First-principles data

r²SCAN run on InLaO3 (P63cm) finished: dNN(In–O) = 2.07 Å, dNN(La–O) = 2.43 Å
r²SCAN run on BiAg3S3 (R3c) finished: dNN(Ag–S) = 2.46 Å, dNN(Bi–S) = 2.59 Å
r²SCAN run on TlAl(SO4)2 (P-3m1) finished: dNN(S–O) = 1.45 Å, dNN(Al–O) = 1.87 Å, dNN(Tl–O) = 3.03 Å
r²SCAN run on BaNb2O11P2 (R-3c) finished: dNN(P–O) = 1.51 Å, dNN(Nb–O) = 1.90 Å, dNN(Ba–O) = 2.98 Å
r2SCAN+U run on CsVS2O8 (P-3) finished: dNN(S–O) = 1.45 Å, dNN(V–O) = 2.01 Å, dNN(Cs–O) = 3.11 Å
r2SCAN+rVV10 run on SrThBr6 (Pmma) finished: dNN(Th–Br) = 3.00 Å, dNN(Sr–Br) = 3.13 Å
r²SCAN run on ScPd (Pm-3m) finished: dNN(Sc–Pd) = 2.85 Å
r²SCAN run on AlLiK2H6 (R-3m) finished: dNN(Al–H) = 1.75 Å, dNN(Li–H) = 2.01 Å, dNN(K–H) = 2.79 Å
r2SCAN+U run on TiNbO4 (C2/m) finished: dNN(Nb–O) = 1.81 Å, dNN(Ti–O) = 1.94 Å
r²SCAN run on Hf3N4 (Fd-3m) finished: dNN(Hf–N) = 2.08 Å
r2SCAN+U run on MoGaO3 (C2/c) finished: dNN(Ga–O) = 1.82 Å, dNN(Mo–O) = 2.06 Å
r²SCAN run on BaCa(CO3)2 (P321) finished: dNN(C–O) = 1.29 Å, dNN(Ca–O) = 2.37 Å, dNN(Ba–O) = 2.79 Å
r2SCAN+rVV10 run on CaCsPS4 (P21/m) finished: dNN(P–S) = 2.04 Å, dNN(Ca–S) = 2.82 Å, dNN(Cs–S) = 3.44 Å
r²SCAN run on ZnBi2O4 (C2/m) finished: dNN(Zn–O) = 1.99 Å, dNN(Bi–O) = 2.14 Å
r²SCAN run on CaPt(BO3)2 (R-3) finished: dNN(B–O) = 1.38 Å, dNN(Pt–O) = 2.01 Å, dNN(Ca–O) = 2.35 Å
r²SCAN run on NaCl-type TbS finished: dNN(Tb–S) = 2.77 Å
r2SCAN+U run on GeV2O4F2 (Pnma) finished: dNN(Ge–O) = 1.74 Å, dNN(V–F) = 1.94 Å
r²SCAN run on RhYTeO6 (P-31c) finished: dNN(Te–O) = 1.94 Å, dNN(Rh–O) = 2.03 Å, dNN(Y–O) = 2.29 Å
r²SCAN run on NdPO4 (P21/c) finished: dNN(P–O) = 1.53 Å, dNN(Nd–O) = 2.44 Å
r²SCAN run on RhLi2F6 (P42/mnm) finished: dNN(Rh–F) = 1.90 Å, dNN(Li–F) = 1.98 Å
r²SCAN run on tetragonal CuMnAs finished: dNN(Mn–As) = 2.49 Å, dNN(Cu–As) = 2.51 Å
r²SCAN run on MgBe2N2 (P-3m1) finished: dNN(Be–N) = 1.76 Å, dNN(Mg–N) = 2.20 Å
r2SCAN+U run on AuCoO2 (R-3m) finished: dNN(Co–O) = 1.92 Å, dNN(Au–O) = 2.09 Å
r²SCAN run on Ca4LuO10B3 (Cm) finished: dNN(B–O) = 1.37 Å, dNN(Lu–O) = 2.19 Å, dNN(Ca–O) = 2.30 Å